Computed values

- MoW2NbSe8 [No. 156]: HSE06 theoretical VBM–CBM gap 0.00 eV